DFT results

B3LYP-D4/C-PCM with no outer waters predicts that aqueous [Ga(NH3)3(H2O)3]³⁺ (octahedral, singlet) has a d(Ga–NH3) of 2.035 Å, a distance from Ga to the nearest coordinated water oxygen of 2.080 Å and a maximum Ga–O distance to coordinated water of 2.085 Å.
B3LYP-D4/C-PCM with no outer waters gives [Ga(NH3)(H2O)5]³⁺(aq) (oct., spin mult. 1) a d(Ga–NH3) of 2.003 Å, a distance from Ga to the nearest coordinated water oxygen of 2.015 Å and a maximum Ga–O distance to coordinated water of 2.026 Å.